Computed values

We ran HSE06 on interstitial C near the interface of SiO2 with the ±c faces of 4H-SiC (2.2 Å into the amorphous SiO2 from interface 2, the C face, (000-1), of 4H-SiC against SiO2, bonded to 2 O + 1 Si at charge +2, bonded to 1 O + 2 Si at charge -2) (remark: one site in one model; one charge is only metastable; this method missed its lab check) and found that its Et − Ev (-1/-2), 4H-SiC is 4.14 eV, its E_CBM − ε(-1/-2) in 4H-SiC is -1.01 eV, its -1/-2 trap level above the valence band edge of amorphous SiO2 is 6.41 eV and its (-1/-2) charge transition level below the CBM of amorphous SiO2 is 1.06 eV.